Simulation summary

crystal & space group & system & functional & formation energy [eV] \\
\hline
Al$_{4}$C$_{3}$ (tetraaluminium tricarbide) & C2/m, #12 & neutral carbon vacancy defect (5-fold site), +1.2% biaxial (11$\bar{2}$0) strain, 28-atom supercell, Al-rich conditions & PBE & 2.52 \\